Computed values

densified amorphous SiO2 network, one CO2 molecule, lowest-energy site in one cell, centered 2.66 Å from the nearest atom of the pristine glass, shortest contact C–O 2.73 Å by r²SCAN+rVV10 (remark: not checked against measurements; the glass is a bond-switching model) => solution energy (relative to the free gas, negative if bound) -0.30 eV, ΔZPE of dissolution 0.03 eV
ZrN in Fm-3m, Co on Zr's site by optB86b-vdW on r²SCAN geometries (remark: not checked against measurements) => solution energy of Co relative to bulk Co and bulk Zr 4.26 eV
SiCO glass without hydrogen (carbon content 9 at.%, represented by Si42C10O64), one N2 molecule, lowest-energy site in one cell, centered 3.45 Å from the nearest atom of the pristine glass, shortest contact N–O 3.27 Å by r²SCAN on r²SCAN+rVV10 geometries (remark: not checked against measurements; the glass is a bond-switching model; for the intact gas, which may also react with the glass) => solution energy (relative to the free gas, negative if bound) -0.09 eV
amorphous SiOCN with 11% H (modelled as Si40O40N18C10H14), one NH3 molecule, at one cell's lowest site, centred 1.99 Å from the nearest atom of the undisturbed glass, closest contact N to H 1.87 Å by r²SCAN+rVV10 (remark: not checked against measurements; the glass is a bond-switching model) => solution energy (relative to the free gas, negative if bound) -0.74 eV, ΔZPE of dissolution 0.09 eV
Al3Sc in Pm-3m, phosphorus trapped by the scandium vacancy, P coordinated by 8 Al and 1 Sc, vacancy formation energy included, P referenced to P2 gas and removed Sc to elemental Sc by PBEsol on rescaled r²SCAN geometries (remark: not checked against measurements) => solution energy E_sol excluding zero-point energy 1.64 eV, solution energy including r2SCAN zero-point energy 1.66 eV
a-SiOₓ with x = 1.5 and one extra Ga atom, q = +3, EF = Eg/2 above the VBM, average of the lowest-energy sites of all cells by DD-PBE0 on r²SCAN geometries (remark: not checked against measurements; the glass is a bond-switching model) => solution energy relative to a free Ga atom 3.94 eV
W in Pm-3n, interstitial ruthenium by RPBE on r²SCAN geometries (remark: not checked against measurements) => dissolution energy of Ru, referenced to bulk Ru 6.45 eV
amorphous Si3N4 network, one Ar atom, lowest-energy site in one cell, centered 2.66 Å from the nearest atom of the pristine glass, shortest contact Ar–N 2.79 Å by r²SCAN+rVV10 (remark: not checked against measurements; a learned potential made the glass) => solution energy (relative to the free gas, negative if bound) 0.96 eV, ΔZPE of dissolution 0.04 eV
Pt in Fm-3m, F–vacancy complex, F coordination: 12 Pt, incl. E_f(vacancy), F source: F2 gas by RPBE on rescaled r²SCAN geometries (remark: not checked against measurements; run without spin, though r2SCAN would give the crystal moments) => solution energy E_sol excluding zero-point energy 0.67 eV, solution energy including r2SCAN zero-point energy 0.66 eV
K atom inserted into amorphous Al2O3, q = +1, EF = Eg/2 above the VBM, average of the lowest-energy sites of all cells by DD-PBE0 on r²SCAN geometries (remark: not checked against measurements; a learned potential made the glass; the glass settled further in some cells) => solution energy relative to a free K atom -2.37 eV
NiSi in Pnma, palladium incorporated on the silicon sublattice, chemical potentials bounded by the elemental phases or spontaneous vacancy formation, competing compounds not considered by PBEsol on r²SCAN geometries (remark: not checked against measurements; may not be converged with the cell's size) => defect formation energy of dissolved Pd, Ni-rich chemical potentials, bulk Pd reference 0.23 eV, defect formation energy of dissolved Pd, Si-rich chemical potentials, bulk Pd reference 1.41 eV
W atom inserted into amorphous Hf41Si11N48, optimized from starting points in the largest free-volume pockets, avg. over sites by RPBE on r²SCAN geometries (remark: not checked against measurements; a learned potential made the glass) => dissolution energy relative to bulk W 2.03 eV
CuAl2 in I4/mcm, fluorine trapped by the aluminum vacancy, F 2-fold coordinated to Al, vacancy creation included, F from HF precursor giving off H2, Al removed to its elemental phase by r²SCAN+rVV10 on rescaled r²SCAN geometries (remark: not checked against measurements) => solution energy E_sol excluding zero-point energy 0.33 eV, solution energy including r2SCAN zero-point energy 0.27 eV
organosilicate glass (SiCOH) with two methyl groups to three Si (modelled as Si27C18O45H54), one NO molecule, at one cell's lowest site, centred 2.52 Å from the nearest atom of the undisturbed glass, closest contact N to O 2.68 Å by r²SCAN+rVV10 (remark: not checked against measurements; the glass is a bond-switching model; the search can miss sites where the gas takes an electron or reacts; a structure isn't fully relaxed) => solution energy (relative to the free gas, negative if bound) -0.28 eV, ΔZPE of dissolution 0.03 eV
Ru atom inserted into amorphous Cu50Zr50, optimized from starting points in the largest free-volume pockets, avg. over sites by PBEsol on r²SCAN geometries (remark: not checked against measurements; a learned potential made the glass) => dissolution energy relative to bulk Ru -0.39 eV
Mo3Si in Pm-3n, interstitial fluorine, energetically preferred site, F with 1 Si and 3 Mo neighbors, referenced to F2 gas by r2SCAN (remark: not checked against measurements) => solution energy E_sol excluding zero-point energy 1.96 eV, E_sol (with ZPE) 2.01 eV
amorphous SiBCN with 8% H (modelled as Si28B24N54C8H10), one CO molecule, at one cell's lowest site, centred 3.12 Å from the nearest atom of the undisturbed glass, closest contact C to H 2.69 Å by r²SCAN on r²SCAN+rVV10 geometries (remark: not checked against measurements; the glass is a bond-switching model; for the intact gas, which may also react with the glass) => solution energy (relative to the free gas, negative if bound) -0.16 eV
Ag atom inserted into amorphous As2Se3, charge 0 e, most stable site in each amorphous cell, cell-averaged by r²SCAN+rVV10 on r²SCAN geometries (remark: not checked against measurements; a learned potential made the glass; charge or spin leaves the guest in some cells; the guest binds to a flaw of the glass in some cells) => dissolution energy relative to bulk Ag 0.26 eV, solution energy relative to a free Ag atom -2.91 eV
WN in Pm-3m, zinc incorporated on the tungsten sublattice, chemical potentials bounded by the elemental phases or spontaneous vacancy formation, competing compounds not considered by r2SCAN (remark: not checked against measurements) => defect formation energy of dissolved Zn, W-rich chemical potentials, bulk Zn reference 2.70 eV, defect formation energy of dissolved Zn, N-rich chemical potentials, bulk Zn reference 1.74 eV
SiO2 glass with six Si atoms per OH group (represented by Si36O75H6), one He atom, lowest-energy site in one cell, centered 2.98 Å from the nearest atom of the pristine glass, shortest contact He–O 2.98 Å by rev-vdW-DF2 on r²SCAN+rVV10 geometries (remark: not checked against measurements; the glass is a bond-switching model) => solution energy (relative to the free gas, negative if bound) -0.05 eV
Pd in Fm-3m, interstitial chlorine, Cl absorbed from Cl2 gas into its preferred site, coordinated to 6 Pd by RPBE on rescaled r²SCAN geometries (remark: not checked against measurements; run without spin, though r2SCAN would give the crystal moments) => solution energy E_sol excluding zero-point energy 3.36 eV, solution energy including r2SCAN zero-point energy 3.41 eV
additional ruthenium atom in an a-C:H matrix with 36 atomic percent hydrogen, charge 0 e, most stable site in each amorphous cell, cell-averaged by r²SCAN+rVV10 on r²SCAN geometries (remark: not checked against measurements; the glass is a bond-switching model; the glass settled further in some cells) => dissolution energy relative to bulk Ru 2.59 eV, solution energy relative to a free Ru atom -4.08 eV
amorphous Nb2O5 network, one Ne atom, lowest-energy site in one cell, centered 2.88 Å from the nearest atom of the pristine glass, shortest contact Ne–O 2.89 Å by r²SCAN on r²SCAN+rVV10 geometries (remark: not checked against measurements; a learned potential made the glass) => solution energy (relative to the free gas, negative if bound) -0.06 eV
Al atom inserted into amorphous Zn2SiO4, q = +3, EF = Eg/2 above the VBM, average of the lowest-energy sites of all cells by PBEsol on r²SCAN geometries (remark: not checked against measurements; a learned potential made the glass) => dissolution energy relative to bulk Al -5.23 eV, solution energy relative to a free Al atom -9.04 eV